Crystal & System & Functional & Remark & Result \\
\hline
bare monoclinic HfO2(-111) & N atom (in C9H17N2Zr; bonded to 2 C and Zr, and to Hf of the surface; one of 2 alike) of the adsorbed product of the step ZrCp(NMe2)3 → Zr(C5H5)(NMe2)2* + NMe2*, coverage 0.76 per nm² & PBEsol ΔSCF on r2SCAN+rVV10 geometries & not checked against measurements; the product may have lower forms & N 1s core-level shift (CLS) vs. gas-phase CpZr(NMe2)3 N bonded to 2 C and Zr, mean of 3 alike atoms 0.67 eV \\
α-cristobalite SiO$_{2}$(101) slab bearing 4.9 single silanols (≡Si-OH) per square nanometer of surface & band of the C-H stretch of CH3 bonded to N (the higher in wavenumber of 2 such; 4 modes per cell) at the reacting site after the step O-SiMe3* + Sn(NMe2)4 → O-Sn(NMe2)3* + SiMe3(NMe2) (earlier: SiMe3(NMe2) binds at O-H and loses NMe2 as HNMe2), 1.6 nm² cell & rev-vdW-DF2 & the product may have lower forms & average length of the stretching bonds 1.106 Å \\